First-principles data

Crystal; Case; Functional; Remark; Binding energy of occupied level 31 counted down from the HOMO, degenerate levels counted once [eV]; Binding energy of occupied level 32 counted down from the HOMO, degenerate levels counted once [eV]; Binding energy of occupied level 33 counted down from the HOMO, degenerate levels counted once [eV]; Binding energy of occupied level 34 counted down from the HOMO, degenerate levels counted once [eV]; Binding energy of occupied level 35 counted down from the HOMO, degenerate levels counted once [eV]; Binding energy of occupied level 36 counted down from the HOMO, degenerate levels counted once [eV]
gaseous Ni(OH)(acac); name: (acetylacetonato)(hydroxo)nickel; G0W0@ωB97X-D3(BJ)//ωB97X-D3(BJ); not checked against measurements; 15.8; 16.5; 16.6; 16.8; 17.1; 18.2